Simulation summary

At the r²SCAN level, glassy B₁₆Co₂₀Fe₅₆P₈ (remark: a learned potential made the glass) shows a material density of 7.397 g/cm3, a ⟨CN⟩ of 12.1, an average distance between bonded atoms of 2.472 angstrom and a per-atom formation energy of -0.0475 eV atom⁻¹. At the r2SCAN with HSE06's shift level, Ga₂₅Se₆₀Si₁₅ glass (remark: a learned potential made the glass) shows a refractive index (1550 nm) of 2.444. At the r2SCAN+rVV10 level, Si₀.₉₄Y₀.₀₆OxNy glass (N/(N+O) = 0.35) (remark: a learned potential made the glass) shows a material density of 2.807 g/cm3, an E of 127 GPa, a mean cation coordination number of 4.10, an average distance between bonded atoms of 1.734 angstrom and a per-atom formation energy of -2.25 eV atom⁻¹. According to r2SCAN with HSE06's shift, Se₀.₆Ge₀.₃P₀.₁ glass (remark: a learned potential made the glass) has a refractive index (1550 nm) of 2.592. At the r²SCAN level, Sb₂₆Si₁₈Te₅₆ glass (remark: a learned potential made the glass) shows a low-frequency dielectric constant of 22.9. At the r²SCAN level, Ti₀.₇₇Si₀.₂₃O₂ glass (remark: a learned potential made the glass) shows a low-frequency dielectric constant of 20.4. According to r2SCAN with HSE06's shift, amorphous Al39Si35B26 oxynitride with 50% N (remark: a learned potential made the glass) has a calculated Tauc gap of 5.11 eV and a refractive index (633 nm) of 1.779. According to r2SCAN with HSE06's shift, Zr₀.₉₅La₀.₀₅OxNy glass (N/(N+O) = 0.2) (remark: a learned potential made the glass) has a calculated Tauc gap of 3.70 eV and a refractive index (633 nm) of 2.352. According to a learned potential, amorphous Si43.5Al40.5Sr16 oxide has a mass density ρm of 2.848 g/cm3, an atomic density (N) of 71.41 atoms/nm³ and a mean cation coordination number of 4.574. At the r²SCAN level, amorphous Hf54Al36Y10 oxide (remark: a learned potential made the glass) shows a low-frequency dielectric constant of 16.1. According to r²SCAN, Ge₂₁Sb₁₃Se₄₀Te₂₆ glass (remark: a learned potential made the glass) has a low-frequency dielectric constant of 15.3. At the HSE level, Al₀.₄₀₅Si₀.₃₄₅Sr₀.₁₅Ti₀.₁O₁.₆₄₇ glass (remark: a learned potential made the glass) shows a calculated energy gap including band tails of 4.90 eV. At the r²SCAN level, P₁₄Se₈₆ glass (remark: a learned potential made the glass) shows a low-frequency dielectric constant of 9.19. According to r2SCAN+rVV10, Al₀.₄₅Y₀.₃Si₀.₂₅O₁.₆₂₅ glass (remark: a learned potential made the glass) has a material density of 3.626 g/cm3, an E of 107 GPa, a mean cation coordination number of 4.89, an average distance between bonded atoms of 1.971 angstrom and a per-atom formation energy of -3.36 eV atom⁻¹. According to a learned potential, Mg₀.₃₆Si₀.₃Al₀.₂₉Ti₀.₀₅O₁.₄₉₅ glass has a mass density ρm of 2.739 g/cm3, an atomic density (N) of 80.19 atoms/nm³ and a mean cation coordination number of 4.423. According to r2SCAN with HSE06's shift, Se₀.₉Ge₀.₁ glass (remark: a learned potential made the glass; this method failed a lab check: Tauc gap, between like materials) has a calculated Tauc gap of 1.58 eV.